Computed values

When Cu2CeLaGe2 (P-6m2) is calculated with HSE06, the net moment is 0.17 μB/atom.
When RhCo3Ag3Pt (P-4m2) is calculated with MACE-MPA-0 (machine-learned potential), the elastic constant C44 is 66.78 GPa and the Poisson's ratio (Hill average) is 0.372.
We ran r²SCAN on KLiMnCl6 (P312) and found that its largest spin moment on one atom is 2.995 μB.
When NbCoSr2O6 (Fm-3m) is calculated with RPA@r2SCAN, the energy of formation is -2.70 eV/atom.
When RhMn2Se4 (C2/m) (parallel (FM) spin order) is calculated with WC, the largest spin moment on one atom is 2.671 μB.
We ran PBEsol on GaMgB4 (Immm) and found that its volume is 9.3 Å³/atom.
We ran PET-OMat-S (machine-learned potential) on PdCuSn6 (P-1) and found that its lowest optical phonon at the zone centre (negative if imaginary) is 27.89 cm⁻¹.
We ran HSE06 on B5Al3PSb7 (Pmm2) (-2.4% strain applied along the [100] axis) and found that its theoretical band gap is 0.00 eV.
We ran rev-vdW-DF2 on C3BrN (P21/m) and found that its mean electron mass is 0.99 m_e.
We ran rev-vdW-DF2 on In4TeSeS2 (P1) and found that its energy of formation is -0.48 eV/atom.
When Y2SrS4 (P2/m) is calculated with PBEsol, the volume is 26.2 Å³/atom.
We ran PBEsol on YNiSn2 (Cmcm) and found that its energy of formation is -0.58 eV/atom.